Simulation summary

silver gold phosphide AgAuP3 [C2/m], at 300 K
functional: r²SCAN
median speed (heat carriers along the best direction): 1.6 km/s
median lifetime (heat carriers along the best direction): 8.0 ps

HfCu2TeSeS [C2/m], at 300 K
functional: r²SCAN
median speed (heat carriers along the worst direction): 1.0 km/s
median lifetime (heat carriers along the worst direction): 37 ps

BaNiSe2O6 [C2/c], at 300 K
functional: r²SCAN+U
median speed (heat carriers along the best direction): 2.0 km/s
median lifetime (heat carriers along the best direction): 5.3 ps

AsP5 [Cm], at 600 K
functional: r²SCAN+rVV10
median speed (heat carriers along the best direction): 2.7 km/s
median lifetime (heat carriers along the best direction): 9.4 ps

barium terbium sulfide BaTb2S4 [Pnma], at 300 K
functional: r²SCAN+rVV10
median speed (heat carriers along the worst direction): 1.6 km/s
median lifetime (heat carriers along the worst direction): 25 ps

SiAsSe [Pnna], at 600 K
functional: r²SCAN+rVV10
median speed (heat carriers along the best direction): 2.1 km/s
median lifetime (heat carriers along the best direction): 14 ps

tetragonal As2O5, at 600 K
functional: r²SCAN
median speed (heat carriers along the best direction): 2.7 km/s
median lifetime (heat carriers along the best direction): 2.3 ps

petedunnite (ZnCaSi2O6) [C2/c], at 600 K
functional: r²SCAN
median speed (heat carriers along the worst direction): 2.7 km/s
median lifetime (heat carriers along the worst direction): 2.7 ps

C54 TiGe2 [Fddd], at 600 K
functional: r²SCAN
median speed (heat carriers along the best direction): 2.2 km/s
median lifetime (heat carriers along the best direction): 3.8 ps

hafnium zirconium selenide HfZr2Se6 [P-3m1], at 300 K
functional: r²SCAN+rVV10
median speed (heat carriers along the worst direction): 1.4 km/s
median lifetime (heat carriers along the worst direction): 45 ps

ScCuSrSe2S [Cmcm], at 300 K
functional: r²SCAN
median speed (heat carriers along the best direction): 1.8 km/s
median lifetime (heat carriers along the best direction): 7.0 ps

potassium zinc arsenide KZnAs [P-6m2], at 300 K
functional: r²SCAN+rVV10
median speed (heat carriers along the best direction): 2.2 km/s
median lifetime (heat carriers along the best direction): 8.9 ps

YBaTe2F [P4/mmm], at 300 K
functional: r²SCAN+rVV10
median speed (heat carriers along the worst direction): 2.1 km/s
median lifetime (heat carriers along the worst direction): 2.3 ps

CoZnSr2O2Se2 [P3m1], at 300 K
functional: r²SCAN
median speed (heat carriers along the best direction): 1.5 km/s
median lifetime (heat carriers along the best direction): 9.0 ps

PtP2S6 [C2], at 600 K
functional: r²SCAN+rVV10
median speed (heat carriers along the worst direction): 1.6 km/s
median lifetime (heat carriers along the worst direction): 29 ps

barium palladium platinum oxide BaPdPtO6 [P312], at 600 K
functional: r²SCAN
median speed (heat carriers along the best direction): 1.8 km/s
median lifetime (heat carriers along the best direction): 3.3 ps

MgSr4Si2N6 [Fddd], at 600 K
functional: r²SCAN
median speed (heat carriers along the worst direction): 2.0 km/s
median lifetime (heat carriers along the worst direction): 1.9 ps

HoBi2O4I [P4/mmm], at 300 K
functional: r²SCAN
median speed (heat carriers along the best direction): 1.7 km/s
median lifetime (heat carriers along the best direction): 10 ps

In2CrF6 [P-1], at 300 K
functional: r²SCAN+U
median speed (heat carriers along the worst direction): 1.3 km/s
median lifetime (heat carriers along the worst direction): 3.9 ps

In3AsTe3 [Cm], at 300 K
functional: r²SCAN+rVV10
median speed (heat carriers along the best direction): 1.1 km/s
median lifetime (heat carriers along the best direction): 16 ps

yttrium carbide Y4C7 [P21/c], at 600 K
functional: r²SCAN
median speed (heat carriers along the worst direction): 2.2 km/s
median lifetime (heat carriers along the worst direction): 7.8 ps

As2P [C2/m], at 300 K
functional: r²SCAN+rVV10
median speed (heat carriers along the best direction): 2.4 km/s
median lifetime (heat carriers along the best direction): 23 ps

O'-form P2O5, at 600 K
functional: r²SCAN+rVV10
median speed (heat carriers along the worst direction): 2.5 km/s
median lifetime (heat carriers along the worst direction): 4.6 ps

CsAs4O6I [P6/mmm], at 300 K
functional: r²SCAN+rVV10
median speed (heat carriers along the worst direction): 1.4 km/s
median lifetime (heat carriers along the worst direction): 15 ps